DFT results

| compound | symmetry | system | functional | remark | result |
|---|---|---|---|---|---|
| Al6Cu3Mn2Re | C2/m, No. 12 | uniaxial [001] strain of +3% | DFT (PBE) | - | volume per atom 13.7 Å³ per atom |
| ReSSe | P63mc, No. 186 | - | PBE+D3(BJ) | - | a 3.131 Å; unit-cell edge length c 12.58 Å; mass density 9.244 g/cc; average nearest-neighbor distance 2.435 Å |
| BInP2 | P3m1, No. 156 | - | PET-OMat-S (machine-learned potential) | - | Hill shear modulus 43.73 GPa; E_VRH 110.9 GPa; elastic constant C11 112.3 GPa; elastic constant C12 34.00 GPa; elastic constant C13 64.44 GPa; elastic constant C33 226.4 GPa |
| ZrBeSi | P63/mmc | +1.5% biaxial strain in the (10-10) plane, other dimensions held | DFT (PBEsol) | - | lowest optical phonon frequency at Γ (imaginary shown as negative) 173.9 1/cm |
| Zn2Ga3AlO8 | R-3m | - | SevenNet-0 (machine-learned potential) | - | ΔEf -2.02 eV/atom |
| CuGaAsCl | I212121 | at 8 GPa | PBE+D3(BJ) | - | orientationally averaged effective hole mass (harmonic average) 0.426 mₑ |
| AlBN2 | Imm2, No. 44 | uniaxial [010] strain of -0.8% | r2SCAN+D3(BJ) | - | largest N–ligand distance in the first coordination shell 1.851 Å |
| magnesium orthogermanate | P-3m1, No. 164 | - | DFT (PBEsol) | - | effective mass of electrons 0.36 mₑ |
| HfO4Sn | Cmmm, No. 65 | 7.5 GPa | PBE0@PBE | - | computed electronic band gap 5.21 eV |
| ZrNBr | - | sheet, +1% biaxial strain in its plane | DFT (PBEsol) | - | electron affinity (EA) 4.73 eV |
| cubic titanium(IV) carbide | - | +1.5% biaxial strain parallel to (001) | GFN1-xTB (tight binding) | - | lowest optical phonon frequency at Γ (imaginary shown as negative) 333.4 1/cm |
| KAgH2O2 | Pm | - | MACE-MPA-0 (machine-learned potential) | - | ΔEf -1.02 eV/atom |
| corundum divanadium trioxide | - | 15 GPa | DFT (PBEsol) | - | D(EF) 0.296 states/eV per atom; spin polarization near EF 2.28 % |
| titanium monoaluminide | P-6m2, No. 187 | -1.6% biaxial strain parallel to (11-20) | EAM (force field) | - | lowest optical phonon frequency at Γ (imaginary shown as negative) 100.3 1/cm |
| indium(II) telluride | P63/mmc, No. 194 | 1.5 GPa | DFT (LDA) | doubtful: it includes the strain energy of another functional's geometry | relative enthalpy ΔH vs. the R3m polymorph 5.32 meV atom⁻¹ |
| GeBi3InTe7 | P3m1 | at 2 GPa | rVV10 | - | change in cell volume -4.809 % |